crystal & space group & case & functional & electron affinity [eV] & experiment \\
\hline
trigonal In$_{2}$NAs(11$\bar{2}$0) & P3m1 & film thickness 7.7 Å & PBE+D3(BJ) & 4.49 & - \\
θ-aluminum(III) oxide(001) & C2/m & film thickness 5.5 Å & GGA-PBEsol & 3.64 & Al2O3 (phase not stated): electron affinity = 1 eV \\
rhombohedral InGaNSb(11$\bar{2}$0) & R3m & film thickness 7.8 Å & GGA-PBEsol & 4.37 & - \\
rock-salt caesium chloride(110) & Fm$\bar{3}$m & film thickness 22.5 Å & SCAN & 0.91 & - \\